Simulation summary

formula; system; theory; remark; energy change of reaction from isolated reactants to adsorbed products [eV]; energy of the separated products relative to the separated reactants [eV]
amorphous HfO2 with 6.7 OH per nm²; "reaction O-H* + Hf(NMe2)4 → O-Hf(NMe2)3* + HNMe2 (Hf(NMe2)4 = tetrakis(dimethylamido)hafnium) at a full inhibitor layer of (dimethylamino)dimethyl(3,3,3-trifluoropropyl)silane (bound by SiMe2(C2H4CF3)(NMe2) + H* → SiC5H10F3* + C2H7N; 1.7 per nm²), 1.19 nm² cell"; r2SCAN+rVV10; "not checked against measurements; a surface atom is drawn up, over an unknown barrier; one patch of a glass that a learned potential made"; -0.73; -0.28